Calculated properties

Q: What does r2SCAN give for Ti4InC2S (No. 187)?
A: The mean imaginary part of the interband dielectric function from 800 to 2500 nm is 34.

Task: estimate the HSE06 result for potassium manganese vanadium oxide (K2MnV2O7) (No. 113).
Answer: calculated band gap E_g 3.47 eV

Task: estimate the r2SCAN + SOC result for francium rubidium sulfide (FrRbS2) (No. 44).
Answer: VB spin splitting 5 meV, coefficient α of the SOC-induced valence-band spin splitting 0.15 eV Å and magnitude of the conduction-band spin splitting 28 meV

Q: What does r2SCAN+rVV10 give for lithium strontium antimonide (LiSrSb) (No. 62)?
A: The bandgap pressure coefficient α_P is -52.1 meV/GPa, the calculated change in band gap per unit volumetric strain is 1.92 eV, the calculated rate of change of the minimum vertical gap with the natural logarithm of volume is 1.92 eV and the K is 36.8 GPa.

Q: What does r2SCAN give for the V-Cr compound VCr2 (No. 63)?
A: The largest magnetic moment from the spin density integrated over an atomic sphere is 2.22 Bohr magnetons.

Q: What does r2SCAN give for tantalum iron silicide (TaFeSi) (No. 62)?
A: The Ta 5d orbital occupancy per atom is 4.2, the occupied Ta 5d band centre relative to E_F is -3.01 eV, the Fe 3d orbital occupancy per atom is 6.8, the occupied Fe 3d band centre relative to E_F is -2.80 eV, the Si 3p orbital occupancy per atom is 3.1 and the occupied Si 3p band centre relative to E_F is -4.32 eV.

Task: estimate the r2SCAN+rVV10 result for La4As3Se (No. 47).
Answer: occupied As 4p band centre relative to E_F -2.37 eV, Se 4p orbital occupancy per atom 4.5 and occupied Se 4p band centre relative to E_F -4.09 eV

Task: estimate the r2SCAN result for ytterbium indium carbide (Yb3InC) (No. 221).
Answer: absorption cross section per unit volume of a small sphere in water from 400 to 700 nm 16 μm²/μm³ and absorption cross section per unit volume of a small sphere in water from 700 to 1350 nm 12 μm²/μm³

Q: What does r2SCAN give for La3Mg4Ir4 (Immm)?
A: The g(E_F) is 0.39 per eV per atom.

Task: estimate the r2SCAN+rVV10 result for Ba8Sb5Te (No. 82).
Answer: elastic stiffness constant C16 -0.4 GPa

Q: What does r2SCAN+U give for potassium plutonium iodide (KPu2I6) (No. 162)?
A: The nearest-neighbour bond length d(Pu–I) is 3.18 Å and the nearest-neighbour bond length d(K–I) is 3.55 Å.

Q: What does r2SCAN+rVV10 shifted to the HSE06 gap give for cesium lithium cadmium chloride (Cs2Li2CdCl6) (No. 12)?
A: The static refractive index n(0) is 1.66, the high-frequency dielectric constant is 2.76, the index of refraction n for 589 nm light is 1.68, the long-wavelength Δn is 0.013, the Δn(589 nm) is 0.014 and the Abbe number is 45.

Task: estimate the r2SCAN+rVV10 shifted to the HSE06 gap result for CH7F5N4Zr (No. 62).
Answer: static refractive index n(0) 1.54, high-frequency dielectric constant 2.37, index of refraction n for 589 nm light 1.55, long-wavelength Δn 0.084, Δn(589 nm) 0.089 and Abbe number 62

Q: What does r2SCAN+rVV10 shifted to the HSE06 gap give for K2GeSe4 (No. 14)?
A: The direct absorption edge (α = 1 μm⁻¹) is 2.79 eV, the calculated onset energy in excess of the band gap E_g is 0.07 eV, the direct absorption edge (α = 10 μm⁻¹) is 2.94 eV, the 589 nm absorption coefficient due to k-conserving transitions is 0.00 per μm and the photovoltaic efficiency limit of a 0.5 μm film from direct optical transitions is 7.0 %.

Task: estimate the r2SCAN result for Heusler YCu2In (No. 225).
Answer: real part of the dielectric function at 633 nm 3.6 and imaginary part of the dielectric function at 633 nm 17

Task: estimate the r2SCAN result for cesium cadmium lead germanide (Cs4Cd2PbGe) (No. 38).
Answer: average QTAIM atomic volume of Cs 44.5 Å3, average QTAIM atomic volume of Cd 39.1 Å3, average QTAIM atomic volume of Pb 56.2 Å3 and average QTAIM atomic volume of Ge 46.6 Å3

Q: What does r2SCAN+rVV10 give for Re2PCl13 (No. 11)?
A: The ⟨q_Bader⟩(Re) is 1.73 e, the ⟨q_Bader⟩(P) is 2.97 e and the ⟨q_Bader⟩(Cl) is -0.50 e.

Task: estimate the r2SCAN result for gold gallium antimonide (Au5GaSb) (No. 123).
Answer: gallium electric field gradient (V_zz) 0.37 ×10²¹ V/m², gallium electric field gradient (EFG) asymmetry parameter 0.00, unsigned quadrupole coupling constant (QCC) of Ga 1.52 MHz, highest Ga NQR frequency 0.759 MHz, antimony electric field gradient (V_zz) 11.1 ×10²¹ V/m² and antimony electric field gradient (EFG) asymmetry parameter 0.00

Task: estimate the r2SCAN result for IrCu2 (C2/m).
Answer: mean imaginary part of the interband dielectric function from 800 to 2500 nm 50

Q: What does r2SCAN give for manganese indium gallium carbide (Mn4InGaC2) (No. 187)?
A: The largest magnetic moment from the spin density integrated over an atomic sphere is 2.46 Bohr magnetons, the average spin splitting within 1 eV below the valence band maximum is 0.024 eV, the mean spin-splitting energy over the first 1 eV of the unoccupied bands is 0.023 eV, the max. current spin polarization P_max is 0.0 % and the energy by which the best altermagnetic configuration is favored over the best non-altermagnetic one is 12 meV per magnetic atom.

Q: What does r2SCAN give for CaPdAuGa2 (P4/nmm)?
A: The average QTAIM atomic volume of Ca is 14.0 Å3, the average QTAIM atomic volume of Pd is 21.6 Å3, the average QTAIM atomic volume of Au is 27.9 Å3 and the average QTAIM atomic volume of Ga is 16.5 Å3.

Q: What does r2SCAN give for BaTa(BF4)F6 (No. 13)?
A: The barium electric field gradient (V_zz) is -5.52 ×10²¹ V/m², the barium electric field gradient (EFG) asymmetry parameter is 0.47, the unsigned quadrupole coupling constant (QCC) of Ba is 31.5 MHz, the highest Ba NQR frequency is 16.3 MHz, the tantalum electric field gradient (V_zz) is -8.29 ×10²¹ V/m² and the tantalum electric field gradient (EFG) asymmetry parameter is 0.14.

Task: estimate the r2SCAN+rVV10 result for potassium lithium lutetium antimonide (K2LiLuSb2) (No. 72).
Answer: volume 33.3 Å³ per atom

Task: estimate the r2SCAN shifted to the HSE06 gap result for cesium actinium plutonium oxide (Cs3Ac3PuO8) (No. 166).
Answer: n_o(589 nm) 1.86 and refractive index along the c axis at 589 nm 1.77